Calculated properties

SrSn2Bi2As2 [R-3m] was studied in r2SCAN, where its formation energy equals -0.42 eV per atom.

Within r2SCAN, CoPd2Zn3 [P4/mmm] is found to have a formation energy of -0.37 eV per atom.

TiMoPt2 [Pmma] was studied in r2SCAN, where its formation energy equals -0.68 eV per atom.

Within r2SCAN, MnFe3B2 [Fmm2] is found to have a formation energy of -0.24 eV per atom.

Within r2SCAN, TiW2Ni [F-43m] is found to have a formation energy of 0.02 eV per atom.

Within r2SCAN, Fe12Pd4N3 [Im-3m] is found to have a formation energy of -0.10 eV per atom.

Y2AlGe2 [Immm] was studied in r2SCAN, where its formation energy equals -0.82 eV per atom.

Within r2SCAN, BeB9O13(OH)3 [P1] is found to have a formation energy of -2.33 eV per atom.